1. RbCsMgBr₂Cl₂ (I4mm): PET-OMat-S (machine-learned potential) stiffness matrix element C44 4.42 GPa, ω_max(Γ) of the simulation cell 219.1 cm⁻¹, enthalpy of mixing ΔH_mix from the I4mm end members RbCsMgCl₄ and RbCsMgBr₄ -15.61 meV/atom, Poisson's ratio (Voigt–Reuss–Hill average) 0.284, longitudinal sound speed in the polycrystalline material 2.782 km/s, polycrystalline transverse sound velocity 1.527 km/s
2. YAgSe₂ (P2₁2₁2₁): r2SCAN+D3(BJ)-ATM+SOC formation energy per atom -1.4 eV/atom
3. MgCdTeS (Cm): r²SCAN average electronic part of the relative permittivity 5.473, directionally averaged long-wavelength refractive index 2.340
4. RbTaF6 (Fm-3m), +2% uniaxial strain along [111]: vdW-DF-C09 E_strained − E_unstrained -0.053 meV/atom, σ_uniaxial (tensile > 0) -0.018 GPa
5. ordered Na₂Se₀.₂₅S₀.₇₅ (Pm-3m): PET-MAD-S 1.6+D3(BJ) (machine-learned potential) G_H 18.83 GPa, VRH Young's modulus 46.44 GPa, ω_max(Γ) of the simulation cell 257.7 cm⁻¹, enthalpy of mixing ΔH_mix from the Fm-3m end members Na₂S and Na₂Se 2.789 meV/atom, Poisson's ratio (Voigt–Reuss–Hill average) 0.233, longitudinal sound speed in the polycrystalline material 5.004 km/s
6. Sc3Cu3SiGe2 (P-62m): DFT-LDA formation energy per atom -0.7 eV/atom
7. CdN₆ (C2): r²SCAN (remark: without LO-TO splitting) highest optical phonon frequency at Γ 2187 cm⁻¹
8. TiTaWGa (F-43m): DFT-LDA (remark: doubtful: the average over energy may be far from the value at the Fermi level itself, and can even change the other way) DOS near E_F (about ±0.2 eV) 0.381 states/eV per atom
9. Ga₃AlAs₂Bi₂ (Pmm2), lattice parameters set to Ga₃AlAs₂Sb₂ values: HSE calculated minimum direct band gap 0.243 eV
10. CuAlTe2 (R3m), +3% uniaxial strain along [1-100]: GGA-PBEsol (remark: without LO-TO splitting) highest optical phonon frequency at Γ 357 cm⁻¹
11. ordered Mg₀.₅Cd₀.₅S (R3m), ε_biax = +1.5% in the (0001) plane, all other strains zero: DFT-LDA E_strained − E_unstrained 4.318 meV/atom, ⟨σ_∥⟩ (tension positive) 2.121 GPa
12. Pt₃Cd (Pm-3m): GGA-PBEsol DOS near E_F (about ±0.2 eV) 0.982 states/eV per atom
13. MgAuAl (Cmcm): GGA-PBEsol electron-phonon coupling constant λ 0.475, electronic mean free path ℓ at room temperature 10.90 nm
14. Y₄Zr (I4/m): BEEF-vdW formation energy per atom 0.1 eV/atom
15. LuScCF2 (C2/m): r2SCAN+D3(BJ) (remark: doubtful) electron band mass 0.63 m₀
16. lithium zinc orthophosphate (LiZnPO₄) (I-4): r2SCAN0 calculated minimum direct band gap 8.277 eV
17. Ge₅Si₂C (P3m1), +0.75% uniaxial deformation along [11-20]: HSE DOS near E_F (about ±0.2 eV) 0.046 states/eV per atom, E_strained − E_unstrained 0.496 meV/atom, σ_uniaxial (tensile > 0) 1.101 GPa
18. NaAlSbH (P63mc): PET-OMat-S (machine-learned potential) volume 23 A^3/atom
19. SrTeSO6 (R3): MACE-MPA-0+D3(BJ) (machine-learned potential) (remark: doubtful: the cell and its end members may not have kept one structure) enthalpy of mixing ΔH_mix from the R3 end members SrS₂O₆ and SrTe₂O₆ 260.6 meV/atom
20. CoNiSn₂ (P-3m1): PET-OMat-S (machine-learned potential) volume 17 A^3/atom
21. BiPS (P1): rVV10 (remark: doubtful: the cells may differ in a second way, such as a distortion that only some of them made, so their differences needn't come from the stated change) volume 26 A^3/atom
22. NbRh₂Zn (P4/mmm): vdW-DF2 (remark: without LO-TO splitting) highest optical phonon frequency at Γ 198 cm⁻¹
23. HfAgSi (P-6m2): SevenNet-0 (machine-learned potential) volume 17 A^3/atom
24. Hg4SSe2Te (R3m): r²SCAN unit-cell parameter a 4.395 angstrom, unit-cell edge length c 43.15 angstrom, mass per unit volume 7.732 g/cm3, ⟨d_NN⟩ 2.654 angstrom